DFT results

crystal, symmetry, case, method, remark, result
tetragonal TiWTe8, "P422, tetragonal", -2.4% biaxial strain in the (001) plane, GGA-PBEsol, doubtful, E_strain 12.95 meV per atom
rhombohedral Sb10Te3, "R-3m, rhombohedral", "+3% biaxial strain in the (0001) plane, other dimensions held", PET-OMat-S (machine-learned potential), -, E_strain 14.87 meV per atom; mean in-plane normal stress in the tension-positive convention 2.294 GPa
monoclinic Cu2CdSnO4, "C2/m, monoclinic", "-3.6% biaxial strain in the (100) plane, other dimensions held", GGA-PBEsol, doubtful, E_strain 29.19 meV per atom
tetragonal Sn3PbSe2Te2, "I4/mmm, tetragonal", "+3% biaxial strain in the (001) plane, other dimensions held", MACE-MPA-0 (machine-learned potential), -, E_strain 17.24 meV per atom; mean in-plane normal stress in the tension-positive convention 2.751 GPa
hexagonal ordered CdS0.5Se0.5, "P-6m2, hexagonal", -1.2% biaxial strain in the (0001) plane, r²SCAN, -, E_strain 2.910 meV per atom; mean in-plane normal stress in the tension-positive convention -1.562 GPa
trigonal ordered W0.5Mo0.5SSe, "P3m1, trigonal", -1% uniaxial strain along [11-20], GFN1-xTB (tight binding), -, E_strain 0.934 meV per atom; longitudinal stress in uniaxial tension (+) or compression (−) -1.656 GPa
ordered W0.5Mo0.5Se2, -, "nanosheet, +2% biaxial strain in its plane", r²SCAN, -, "E_strain 11.09 meV per atom; average in-plane stress σ2D (+ tensile, − compressive) 2.779 N/m"
B20 RuSi, -, -1.5% uniaxial strain along [111], GGA-PBEsol, -, E_strain 3.490 meV per atom; longitudinal stress in uniaxial tension (+) or compression (−) -5.500 GPa